First-principles data

According to DFT (r2SCAN), MoPt12Ga3 in P4/mmm has a Weiss constant θ of 171 K.

According to DFT (r2SCAN), Ni2VGa in I4/mmm, No. 139 (remark: With all its spins parallel, the crystal lies 2.7 meV per spin above this order in r2SCAN, which is far less than in the model. So its spins don't follow the model, and none of these values can be relied on) has a Weiss constant θ of -213 K.

At the DFT (r2SCAN) level, Bi2CoO5 in C2/c, No. 15 shows a Weiss constant θ of -134 K.

At the DFT (r2SCAN) level, NbV2Au2 in I4/mmm, No. 139 (remark: The state that began with all its spins parallel has lost its moments, and lies 141 meV per spin above this order in r2SCAN, which is far less than parallel spins do in the model. So its spins don't follow the model, and none of these values can be relied on) shows a Weiss constant θ of -1260 K.

According to DFT (r2SCAN), SrAg3Mn4O12 in Im-3, No. 204 has a Weiss constant θ of 166 K.

According to DFT (r2SCAN), CaMo2O4 in Pnma, No. 62 has a Weiss constant θ of -941 K.

According to r²SCAN+U, Fe2B2O5 (iron pyroborate) in P-1, No. 2 has a Weiss constant θ of 13 K, a maximum spin-wave velocity of 1.4 km s⁻¹ and a spin-wave velocity along the slowest direction of 0.98 km s⁻¹.

According to DFT (r2SCAN), BaCoNiP2 in I-4m2, No. 119 has a Weiss constant θ of 185 K.

At the DFT (r2SCAN) level, Sr4Fe4O11 in Cmmm, No. 65 shows a Weiss constant θ of -474 K.

At the DFT (r2SCAN) level, Nb2Cr3Ir in P63/mmc (remark: The state that began with all its spins parallel has lost its moments, and lies 46 meV per spin above this order in r2SCAN, which is far less than parallel spins do in the model. So its spins don't follow the model, and none of these values can be relied on) shows a Weiss constant θ of -1020 K.

At the DFT (r2SCAN) level, Sr2Co2Ge2C in C2/m, No. 12 (remark: The state that began with all its spins parallel has moments of quite other sizes, and lies 8.1 meV per spin above this order in r2SCAN, which is far less than in the model. So its spins don't follow the model, and none of these values can be relied on) shows a Weiss constant θ of -70 K.

According to DFT (r2SCAN), V4Rh5In in P4/mmm, No. 123 has a Weiss constant θ of 95 K.

According to DFT (r2SCAN), Sc2VAl3 in R-3m has a Weiss constant θ of -675 K.

According to DFT (r2SCAN), Zr2TiInC in P4/mmm, No. 123 has a Weiss constant θ of 107 K.

At the DFT (r2SCAN) level, BaLaNiSe3 in Cmcm (remark: With all its spins parallel, the crystal lies 43 meV per spin above this order in r2SCAN+rVV10, which is far more than in the model. So its spins don't follow the model, and none of these values can be relied on) shows a Weiss constant θ of -14 K.

At the DFT (r2SCAN) level, NiRhPdSn in I-4m2, No. 119 shows a Weiss constant θ of 49 K.

According to DFT (r2SCAN), Mn3Cr3Te2O16 in P1, No. 1 has a Weiss constant θ of 0.60 K.

According to DFT (r2SCAN), Sc2Mn3Si in P63/mmc, No. 194 has a Weiss constant θ of -1040 K.

According to DFT (r2SCAN), TiTaPt6 in P4/mmm, No. 123 has a Weiss constant θ of 79 K and a spin-wave velocity along the slowest direction of 22 km s⁻¹.

At the DFT (r2SCAN) level, Zr4MnNi in I422 shows a Weiss constant θ of 40 K.

At the DFT (r2SCAN) level, VCo5 in Cmmm shows a Weiss constant θ of 591 K, a spin-wave stiffness coefficient of 771 meV Å² and a micromagnetic exchange stiffness of 30 pJ/m.

At the r²SCAN+U level, SrEuAsBr in R3m shows a Weiss constant θ of -2.2 K.

According to DFT (r2SCAN), CaInIrO6 in P-31c, No. 163 has a Weiss constant θ of 61 K.

At the r²SCAN+U level, EuAg in Pnma, No. 62 shows a Weiss constant θ of 90 K.

According to DFT (r2SCAN), Cr2GeVS6 in R3, No. 146 has a Weiss constant θ of -46 K.

According to DFT (r2SCAN), Ra2VS4 in P21/m, No. 11 has a Weiss constant θ of 0.56 K.

According to DFT (r2SCAN), Zr2TiPdN in P4/mmm has a Weiss constant θ of 68 K.

According to DFT (r2SCAN), Ba5Ru2O9Cl2 in P63/mmc, No. 194 has a Weiss constant θ of -109 K.

According to DFT (r2SCAN), La4SiSb2 in I-42d, No. 122 has a Weiss constant θ of 84 K.

According to DFT (r2SCAN), NiIrO4 in Cmmm, No. 65 has a Weiss constant θ of 82 K and a spin-wave velocity along the slowest direction of 18 km s⁻¹.

At the DFT (r2SCAN) level, CaLa3Zn4 in P4/mmm, No. 123 shows a Weiss constant θ of 32 K.

At the DFT (r2SCAN) level, Y3Zr3CuTe2 in P-62m, No. 189 shows a Weiss constant θ of 9.8 K.